formula	case	theory	remark	result
nitrided SiO2/4H-SiC (polar faces)	Si atom (bonded to 3 O at 1.60 to 1.62 Å and 1 N at 1.86 Å; 2.4 Å from the defect's centre; 2.6 Å into the amorphous SiO2 from the interface at the Si face (0001) of 4H-SiC) at interstitial H (charge +1; 1.4 Å into the amorphous SiO2 from the interface at the Si face (0001) of 4H-SiC) in a stack	PBEsol ΔSCF on HSE06 geometries	atoms' shifts narrowly missed their lab check; one small model of the interface; the frozen core made Si's shifts 12% too large in test molecules; includes this model's interface dipole	core-level Si 2p binding-energy shift (relative to the mean line inside the 4H-SiC without the defect) 3.09 eV; initial-state part of the Si 2p shift (relative to the mean line inside the 4H-SiC without the defect) 2.07 eV; final-state (screening) part of the Si 2p shift (relative to the mean line inside the 4H-SiC without the defect) 1.02 eV
a-Al2O3/a-SiO2 stack	Si atom (bonded to 4 O at 1.56 to 1.76 Å; 3.8 Å from the defect's centre; 0.3 Å into the amorphous Al2O3 from the interface) at an O vacancy with added 2 H (charge +4; 2.4 Å into the amorphous Al2O3 from the interface) in a stack	HSE06 ΔSCF	atoms' shifts narrowly missed their lab check; one small model of the interface; includes a wider rearrangement of the stack; an unsure alignment; atoms move off their sites; the passivant doesn't stay bonded at the defect; the frozen core made Si's shifts 12% too large in test molecules; includes this model's interface dipole	core-level Si 2p binding-energy shift (relative to the mean line inside the amorphous SiO2 without the defect) 1.67 eV
amorphous SiO2 between Mo(110) electrodes with 1.8 more O per nm²	Si atom (bonded to 3 O at 1.65 to 1.71 Å and 1 C at 1.84 Å; bonded to the added C; 3.0 Å into the amorphous SiO2 from the electrode's outer plane) at C on O's site (1.4 Å outside the electrode's outer plane) in a stack	LAK ΔSCF on r2SCAN geometries	atoms' shifts narrowly missed their lab check; one small model of the interface; the stack has a lower, rebuilt form; the shift's zero is unsure by a few tenths of an eV; the frozen core made Si's shifts 12% too large in test molecules	core-level Si 2p binding-energy shift (relative to the mean line 3 to 5.5 Å from the metal in the amorphous SiO2 without the defect) -1.74 eV
Si(001) with an overlayer of Si4O5N2	Si atom (bonded to 1 H at 1.61 Å and 3 Si at 2.34 to 2.38 Å; bonded to the added H; 4.6 Å into the Si from the interface) at interstitial H (charge +1; 5.4 Å into the Si from the interface) in a stack	HSE06 ΔSCF	atoms' shifts narrowly missed their lab check; one small model of the interface; the frozen core made Si's shifts 12% too large in test molecules	core-level Si 2p binding-energy shift (relative to the same atom without the defect) 1.04 eV